Calculated properties

Calculations on X1-holmium monosilicate with DFT (r2SCAN) yield a mass-specific isochoric heat capacity at 298 K of 0.329 kJ/(kg K). With DFT (r2SCAN), we obtain for YMoN3 in C2/c a mass-specific isochoric heat capacity at 298 K of 0.403 kJ/(kg K). With DFT (r2SCAN), we obtain for TlZr2(PO4)3 in R-3c a mass-specific isochoric heat capacity at 298 K of 0.449 kJ/(kg K). With DFT (r2SCAN), we obtain for CdBeSe2 in Pmc21 a mass-specific isochoric heat capacity at 298 K of 0.319 kJ/(kg K). With DFT (r2SCAN), we obtain for chalcomenite (CuSeO3·2H2O) a mass-specific isochoric heat capacity at 298 K of 0.699 kJ/(kg K). With r2SCAN+rVV10, we obtain for C8H10N4NiO6S2 in P-1 a mass-specific isochoric heat capacity at 298 K of 0.898 kJ/(kg K). With DFT (r2SCAN), we obtain for Sr2TbCu2GaO7 in Ima2 a mass-specific isochoric heat capacity at 298 K of 0.415 kJ/(kg K). Calculations on MgFe(CO3)2 in P-1 with r2SCAN+U yield a mass-specific isochoric heat capacity at 298 K of 0.758 kJ/(kg K). Calculations on CuCo2(PO4)2 in P-1 with r2SCAN+U yield a mass-specific isochoric heat capacity at 298 K of 0.585 kJ/(kg K). Calculations on YBiO4 in P2/c with DFT (r2SCAN) yield a mass-specific isochoric heat capacity at 298 K of 0.328 kJ/(kg K). With r2SCAN+rVV10, we obtain for Sr2Bi2O2Te3 in C2/m a mass-specific isochoric heat capacity at 298 K of 0.208 kJ/(kg K). With DFT (r2SCAN), we obtain for Au2InGaO6 in C2/c a mass-specific isochoric heat capacity at 298 K of 0.284 kJ/(kg K). Calculations on SnP2S6 in R3 with r2SCAN+rVV10 yield a mass-specific isochoric heat capacity at 298 K of 0.508 kJ/(kg K). Calculations on Ga2SiTe in I-42d with r2SCAN+rVV10 yield a mass-specific isochoric heat capacity at 298 K of 0.310 kJ/(kg K). With DFT (r2SCAN), we obtain for scheelite-type KTcO4 in I41/a a mass-specific isochoric heat capacity at 298 K of 0.566 kJ/(kg K). Calculations on Pr2TiO5 in Pnma with DFT (r2SCAN) yield a mass-specific isochoric heat capacity at 298 K of 0.385 kJ/(kg K).